Simulation summary

Pd2CrO6 (#12), sheet, thickness of 2 layers; rVV10; net magnetic moment 0.22 μB/atom
VZrSe4 (#10); HISS; net magnetic moment 0.21 μB/atom
Pd5MnMg4 (#123), (1 1 0) facet, 4.3 Å thick; HSE06 (remark: not the ground state); net magnetic moment 0.49 μB/atom
CoZnSn, (100) film, about 10 Å thick (on the ordered crystal's own axes), with Mn for the outermost Co; HSE06 (remark: doubtful: the cells may be in different spin or electronic states, so their differences needn't come from the stated change); net magnetic moment 0.78 μB/atom
Fe2Sb3 (R-3c), (10-11) surface, 7.8 Å film; r²SCAN; net magnetic moment 0.82 μB/atom
Ag2Mn2AsS6 (#12), (1 1 0) facet, 10.1 Å thick; LDA (remark: not the ground state); net magnetic moment 0.52 μB/atom
Ni4Pt (#87), (1 1 0) facet, 8.0 Å thick; HSE06; net magnetic moment 0.85 μB/atom
Hf2Te, (100) film, thickness ~8 Å, Ti replacing the outermost Hf atoms; HISS; net magnetic moment 0.40 μB/atom
GaNi3Mn (#15), (0 0 1) facet, 8.2 Å thick; r²SCAN; net magnetic moment 1.02 μB/atom
NbCrTe5 (P21/m), (010) surface, 5.7 Å film; GGA-PBEsol; net magnetic moment 0.43 μB/atom
RuAg2Br6 (#148), sheet, thickness of 2 layers; BEEF-vdW; net magnetic moment 0.22 μB/atom
Ni2PtCo3Mn2 (#65); r²SCAN; net magnetic moment 1.84 μB/atom
YFe2Ge2 (I4/mmm); GGA-PBEsol; net magnetic moment 0.24 μB/atom
MnAsSe (#14), (0 0 1) facet, 5.3 Å thick; HSE06; net magnetic moment 1.07 μB/atom
CoLaSb2 (#129), (1 0 1) facet, 4.0 Å thick; HSE03; net magnetic moment 0.52 μB/atom
RhNiCoPdO6 (#146); vdW-DF2; net magnetic moment 0.20 μB/atom
AlNiPtCo (#160), (11-20) facet, 8.1 Å thick; LDA; net magnetic moment 0.47 μB/atom
Ir5VNb2 (#38); PBEsol+SOC; net magnetic moment 0.09 μB/atom
CrSc2F8 (#12), (1 1 0) facet, 10.2 Å thick; r²SCAN; net magnetic moment 0.36 μB/atom
MnTlAsI6 (#149), (11-20) facet, 3.7 Å thick; GAM; net magnetic moment 0.56 μB/atom
Ni5Pd2Pt2 (#12); HSE06; net magnetic moment 0.68 μB/atom
MnK2I5 (#107); HISS; net magnetic moment 0.50 μB/atom
Cr3Rh7 (C2/m); vdW-DF-cx (remark: not the ground state); net magnetic moment 0.39 μB/atom
CoRu3V4 (#123); r²SCAN; net magnetic moment 0.54 μB/atom